compound & space group & system & theory & result \\
\hline
Pd9V2Nb & I4/mmm, No. 139 & u: 4.2, double counting: fixed, bands: r2scan, kelvin: 600 & r²SCAN+DMFT at 600 K with U = 4.2 eV and a fixed double counting, paramagnetic & charge gap of the paramagnetic DMFT solution 0.0 eV; largest long-lived local moment of the paramagnet along a single axis from dynamical mean-field theory 1.03 μ_B; max. local √⟨m_z²⟩ (DMFT) 2.17 μ_B \\
VNb2O3 & P4/mmm, No. 123 & double counting: following, bands: pbesol, kelvin: 600 & PBEsol+DMFT at 600 K, paramagnetic & charge gap of the paramagnetic DMFT solution 0.0 eV; largest long-lived local moment of the paramagnet along a single axis from dynamical mean-field theory 1.58 μ_B; max. local √⟨m_z²⟩ (DMFT) 2.18 μ_B \\
half-Heusler FeTiSb & - & double counting: fixed, bands: r2scan, kelvin: 600 & r²SCAN+DMFT at 600 K with a fixed double counting, paramagnetic & charge gap of the paramagnetic DMFT solution 0.0 eV; largest long-lived local moment of the paramagnet along a single axis from dynamical mean-field theory 1.03 μ_B; max. local √⟨m_z²⟩ (DMFT) 1.87 μ_B \\
BeCo2Ti & Fm-3m, No. 225 & double counting: fixed, bands: r2scan, kelvin: 600 & r²SCAN+DMFT at 600 K with a fixed double counting, paramagnetic & charge gap of the paramagnetic DMFT solution 0.0 eV \\